First-principles data

Crystal & Space group & Case & Method & Remark & Result \\
\hline
cubic diamond (C) & - & Ir substitutional (Ir$_{C}$), charge 0, spin 1/2, about C3v symmetry, nucleus: C with 4 C at 1.51 to 1.55 Å, 3.83 Å from the atom with the most spin, mean of 3 alike & PBEsol on HSE06 geometries & - & isotropic ¹³C hyperfine coupling a 36.8 MHz; axial ¹³C hyperfine coupling b (A∥ = a + 2b) 2.74 MHz; net spin on the atom (in its Voronoi cell) 0.026 electrons \\
4H-SiC & - & Pt at the Si position (Pt$_{Si}$), 4H polytype, charge -1, spin 3/2, on the hexagonal site of Si, about C3v symmetry, nucleus: C with 3 Si at 1.84 Å and 1 Pt at 2.07 Å, 2.07 Å from the atom with the most spin, mean of 3 alike & PBEsol on HSE06 geometries & - & isotropic ¹³C hyperfine coupling a 5.36 MHz; axial ¹³C hyperfine coupling b (A∥ = a + 2b) 5.94 MHz; net spin on the atom (in its Voronoi cell) 0.271 electrons \\
monoclinic ZrO$_2$ & - & C-Mg pair (C$_{O}$–Mg$_{Zr}$), charge 0, spin 1, on the O site with 3 Zr at a mean 2.09 Å, about C1 symmetry, nucleus: C with 1 O at 1.32 Å, 3 Zr at 2.36 to 2.71 Å and 1 Mg at 2.40 Å, part of the defect and with the most spin & r2SCAN on HSE06 geometries & in a test radical the isotropic part was over 25% off the all-electron value & isotropic ¹³C hyperfine coupling a 97.9 MHz; axial ¹³C hyperfine coupling b (A∥ = a + 2b) -31.6 MHz \\
alpha-Al$_2$O$_3$ & R$\bar{3}$c & C-vacancy pair (C$_{Al}$–V$_{Al}$), charge 0, spin 1, about C1 symmetry, nucleus: C with 3 O at 1.28 to 1.29 Å, part of the defect, 6.87 Å from the atom with the most spin & PBEsol on HSE06 geometries & the ground state is unsure & isotropic ¹³C hyperfine coupling a -0.07 MHz; axial ¹³C hyperfine coupling b (A∥ = a + 2b) 0.24 MHz; net spin on the atom (in its Voronoi cell) 0.000 electrons \\